Calculated properties

formula	space group	method	remark	result
monoclinic SnPbZn2SeTe3	Pm, No. 6	LDA	-	G_VRH 17.68 GPa; E_Hill 46.52 GPa; Poisson's ratio from the Hill-averaged bulk and shear moduli 0.316; longitudinal wave velocity of the polycrystalline aggregate 3.173 km/s; speed of sound (shear waves, polycrystal) 1.646 km/s
trigonal SrMgCo2Si2	P-3m1, No. 164	HSE06	doubtful	G_VRH 49.75 GPa; E_Hill 118.0 GPa; C11 155.1 GPa; C12 36.84 GPa; C13 16.40 GPa; C33 122.1 GPa
tetragonal Mg2TaPt3	P4/mmm, No. 123	MACE-MPA-0 (machine-learned potential)	-	G_VRH 71.49 GPa; E_Hill 185.1 GPa; C11 247.6 GPa; C12 88.79 GPa; C13 118.0 GPa; C33 209.2 GPa
rhombohedral ordered Cd0.25Zn0.75Se0.75Te0.25	R3m, No. 160	Stillinger-Weber (force field)	-	G_VRH 30.66 GPa; E_Hill 79.51 GPa; C11 106.8 GPa; C12 43.38 GPa; C13 42.45 GPa; C33 117.0 GPa
monoclinic Cs2HfCl4Br2	C2/m, No. 12	PET-OMAD-S (machine-learned potential)	-	G_VRH 5.47 GPa; E_Hill 14.19 GPa; Poisson's ratio from the Hill-averaged bulk and shear moduli 0.297; longitudinal wave velocity of the polycrystalline aggregate 2.087 km/s; speed of sound (shear waves, polycrystal) 1.122 km/s; Debye temperature from elastic constants 117.9 K
monoclinic GeTi3O8	P2/m, No. 10	r2SCAN	-	G_VRH 126.1 GPa; E_Hill 321.3 GPa; Poisson's ratio from the Hill-averaged bulk and shear moduli 0.274; longitudinal wave velocity of the polycrystalline aggregate 9.309 km/s; speed of sound (shear waves, polycrystal) 5.193 km/s
monoclinic ordered Cd0.5Zn0.5GeO2	Pm, No. 6	MACE-MPA-0 (machine-learned potential)	doubtful: the cell is unstable against strain in DFT	G_VRH 17.91 GPa; E_Hill 46.29 GPa; Poisson's ratio from the Hill-averaged bulk and shear moduli 0.292; longitudinal wave velocity of the polycrystalline aggregate 3.464 km/s; speed of sound (shear waves, polycrystal) 1.876 km/s; Debye temperature from elastic constants 248.5 K
hexagonal TiAg3	P63/mmc, No. 194	SevenNet-l3i5 (machine-learned potential)	-	G_VRH 25.44 GPa; E_Hill 70.58 GPa; C11 133.3 GPa; C12 94.52 GPa; C13 77.82 GPa; C33 172.7 GPa
triclinic CuAgHgGeS3Te	P1, No. 1	PBEsol	-	G_VRH 19.87 GPa; E_Hill 53.67 GPa; highest Γ-point phonon frequency of the simulation cell 350.8 cm^-1; mixing enthalpy with respect to Cm Ag2HgGeS3Te and Cm Cu2HgGeS3Te -0.951 meV/atom; Poisson's ratio from the Hill-averaged bulk and shear moduli 0.350; longitudinal wave velocity of the polycrystalline aggregate 3.763 km/s
monoclinic In5AlNP5	Cm, No. 8	PET-MAD-S 1.6 (machine-learned potential)	-	G_VRH 34.77 GPa; E_Hill 90.20 GPa; Poisson's ratio from the Hill-averaged bulk and shear moduli 0.297; empirically predicted hardness HV 5.250 GPa; longitudinal wave velocity of the polycrystalline aggregate 5.087 km/s; speed of sound (shear waves, polycrystal) 2.733 km/s
trigonal GaSnSb	P-3m1, No. 164	SevenNet-l3i5 (machine-learned potential)	-	G_VRH 10.08 GPa; E_Hill 27.23 GPa; C11 48.46 GPa; C12 21.27 GPa; C13 22.89 GPa; C33 43.00 GPa
cubic NbIrSi	F-43m, No. 216	PET-MAD-S 1.6 (machine-learned potential)	-	G_VRH 82.72 GPa; E_Hill 216.9 GPa; C11 277.7 GPa; C12 148.3 GPa; C44 97.50 GPa; Poisson's ratio from the Hill-averaged bulk and shear moduli 0.311
rhombohedral BaPdSi2	R-3m, No. 166	PET-OMAD-S (machine-learned potential)	-	G_VRH 33.51 GPa; E_Hill 86.53 GPa; C11 142.9 GPa; C12 83.97 GPa; C13 26.58 GPa; C33 96.17 GPa
tetragonal BaSrZn	P4/mmm, No. 123	PET-MAD-S 1.6 (machine-learned potential)	-	G_VRH 10.81 GPa; E_Hill 26.45 GPa; C11 34.65 GPa; C12 5.10 GPa; C13 9.42 GPa; C33 26.50 GPa
tetragonal Ba2AlO3Cl	P4/nmm, No. 129	MACE-MPA-0 (machine-learned potential)	-	G_VRH 33.67 GPa; E_Hill 83.70 GPa; C11 111.6 GPa; C12 76.02 GPa; C13 30.64 GPa; C33 53.26 GPa
rhombohedral ordered In0.6Ga0.4P0.4Sb0.6	R3m, No. 160	MACE-MPA-0+D3(BJ) (machine-learned potential)	-	G_VRH 17.98 GPa; E_Hill 48.31 GPa; C11 77.47 GPa; C12 35.90 GPa; C13 34.57 GPa; C33 100.2 GPa